First-principles data

Formula	Space group	System	Theory	Result	observed
Cu4SnP10	R3m	-	HSE06 hybrid DFT	theoretical Eg 1.0 eV	-
cubic BaSi2	-	-	r2SCAN meta-GGA	D_calc 4.20 g cm⁻³; energy above the convex hull of competing phases 21 meV/atom; E_coh 4.23 eV per atom	BaSi2 (orthorhombic BaSi2 type, Pnma): density 3.68 g/cm³
cubic CdSr	Pm-3m	-	r2SCAN meta-GGA	shear elastic modulus 17 GPa; Young's modulus E 41 GPa	-
hexagonal GeOsZr	P-62m	-	r2SCAN meta-GGA	D_calc 11.79 g cm⁻³; energy above the convex hull of competing phases 21 meV/atom; E_coh 6.55 eV per atom; DOS at EF 0.45 per eV per atom	-
olivine-type Mg2Se4Sn	-	-	r2SCAN meta-GGA	net magnetic moment μ 0.0 μB/atom	-
monoclinic C3V2Zr2	Pm	-	r2SCAN meta-GGA	incompressibility 210 GPa	-
rhombohedral HfO6Sr4	R-3c	interstitial C atom	the study of a defect (r²SCAN, against HSE06's band edges)	E_f(defect) at EF = (EV + EC)/2 for the most favorable chemical potentials 3.62 eV; formation energy of the interstitial with the Fermi level at midgap, referenced to the pure element 3.62 eV	-
cubic GaNi2Sc	Fm-3m	-	r²SCAN+rVV10	incompressibility 151 GPa	-